Calculated properties

According to rev-vdW-DF2, CdCl2 (R-3m) has a minimum optical phonon frequency ω_min at the Γ point (imaginary modes negative) of 126.9 cm⁻¹.
According to GGA-PBEsol, Ti4C3N (Pm-3m) has an incompressibility of 276 GPa.